HSE06 predicts that an O vacancy near the interface of HfO2/SiO2 on Si0.5Ge0.5(001) strained to Si (2.2 Å into the amorphous SiO2 from interface 1, the upper (001) face of Si0.5Ge0.5 against SiO2, at a site bonded to 2 Si) (remark: one site in one model) has a net spin moment (charge state 0) of 0.00 μB and a shortest distance across the vacancy, Si-Si (charge state 0) of 2.51 Å.
PBEsol ΔSCF on r2SCAN geometries predicts that P on O's site in InGaZnO4 [P2/m] (Ga and Zn ordered in rows, charge -1, on the O site with 1 Zn at 1.98 Å and 3 In at 2.15 to 2.17 Å, atom: In with 5 O at 2.09 to 2.32 Å and 1 P at 2.39 Å, 2.4 Å from the defect) (remark: such values missed their lab check, which had only other elements) has a core-level In 3d binding-energy shift (relative to the same site in the perfect crystal) of -0.57 eV and a core-level In 3d binding-energy shift (relative to the mean over In's sites in the perfect crystal) of -0.55 eV.
rev-vdW-DF2//r2SCAN+rVV10 predicts that the reaction O-SiH(NMe2)2* + O3 → O-SiH(NMe2)(NMeCH2-OOOH)* (oxidant's insertion; following O-H* + SiH(NMe2)3 → O-SiH(NMe2)2* + HNMe2; the grafted Si is bonded to one O of the surface) on alpha-cristobalite SiO₂ (101) surface, single silanol coverage 4.9 /nm² (1.63 nm² cell) (remark: not checked against measurements; a higher saddle may lie on the way; one determinant describes ozone poorly; the saddle covers only a later part of the step; the saddle may be that of another motion) has an activation barrier (from the start of the path) of 0.08 eV, a transition-state energy (relative to the separated reactants) of -1.26 eV, a reverse barrier of 0.73 eV and an overall barrier (largest rise from any state to a later one) of 0.08 eV.
r2SCAN predicts that ZrO₂:Ga,Sc (P21/c monoclinic), Ga on 3.12% and Sc on 3.12% of cation sites, compensating vacancies on 1.56% of O sites (stress-free, one quasi-random Zr30GaScO63 cell) (remark: not checked against measurements) has a shortest edge of the pseudocubic cell of 5.155 Å, a middle edge of the pseudocubic cell of 5.211 Å and a longest edge of the pseudocubic cell of 5.314 Å.
LAK on r2SCAN geometries predicts that a Ga atom (neighbours O at 1.83, 1.84 and 1.86 Å; nearest metal Ga at 3.20 Å; 1.77 Å from the defect) with the most spin in its sphere at an O vacancy (charge +1; the missing O was bonded to 1 In and 2 Ga; nearest metals Ga at 1.8 Å, Ga at 2.1 Å, In at 2.3 Å, In at 3.1 Å and In at 3.5 Å) in non-crystalline In-Ga oxide of metal composition In:Ga = 2:1 (remark: a learned potential made the glass; it may ionize in a larger cell; this form is never the stable one in HSE06) has a net s spin on the atom (in its PAW sphere) of 0.081 electrons, a net p spin on the atom (in its PAW sphere) of 0.086 electrons and a net d spin on the atom (in its PAW sphere) of 0.009 electrons.
CCSD(T)//PBE0-D3(BJ) gives the gas-phase reaction GaH2Ph → GaH + C6H6 (remark: not checked against measurements) an activation enthalpy at 298 K (one step) of 263.0 kJ/mol.
a mean-field microkinetic model on r2SCAN+rVV10//rev-vdW-DF2 (worse than guessing on published processes) gives thermal ALD of Mo on Mo(110) using Mo(acac)3 and Al(CH₃)₃ (doses: 10 Pa for 2 s then 100 Pa for 10 s, with 5 s purges, acac: acetylacetonate) (remark: this model missed its lab check; the precursor already loosens a ligand as it lands; the model has no sink for the precursor's carbon, so any that stays limits growth; no growth of Mo, with solid Al2O3 favoured; that may be false, as this functional puts deposition too far uphill) a net Mo growth per cycle (300 °C) of 0.00 atoms/nm² and a net Mo growth per cycle (400 °C) of 0.00 atoms/nm².
ωB97X-D3(BJ) gives the exchange reaction SiHCl₃(g) + SiH₂I₂(g) → SiCl₃I(g) + SiH₃I(g) a Si-I distance (new bond in the first product) of 2.39 Å, a Si-I Mayer bond order (new bond in the first product) of 1.24, a Hirshfeld charge on the Si in the first product of 0.29 e, a Si-H distance (new bond in the second product) of 1.48 Å, a Si-H Mayer bond order (new bond in the second product) of 0.95 and a Hirshfeld charge on the Si in the second product of 0.28 e.
HSE06 on r2SCAN geometries gives an In atom (bonded to 6 O; to 5 O without the defect; 2.93 Å from the defect) at an O vacancy (charge +2; the missing O was bonded to 2 In and 2 Zn; nearest metals Zn at 1.8 Å, In at 2.3 Å, Zn at 2.9 Å, In at 2.9 Å and Zn at 3.2 Å) in amorphous In-Ga-Zn oxide (In:Ga:Zn = 2:1:2) (remark: such values missed their lab check, which had only other elements; a learned potential made the glass) a quadrupole coupling C_Q of ¹¹⁵In of 243 MHz.
r2SCAN+rVV10 predicts that monoclinic P21/c Hf₀.₅Zr₀.₅O₂ doped with 12.5% Sn on the cation sites (stress-free, one quasi-random Hf14Zr14Sn4O64 cell) has a mean Bader charge of Sn of 2.60 e, a mean Bader charge of Hf of 2.72 e, a mean Bader charge of Zr of 2.69 e and a mean Bader charge of O of -1.35 e.
ωB97M-V without VV10//ωB97X-D3(BJ) gives gaseous GeH2(NMe3) (name: dihydrido(trimethylamine)germanium) a dipole moment of 4.64 D.
ωB97M-V//ωB97X-D3(BJ) predicts that the gas-phase dissociation InMe3(CO)⁻ → InMe3⁻ + CO (remark: not checked against measurements) has a dissociation energy at 0 K of 0.34 eV.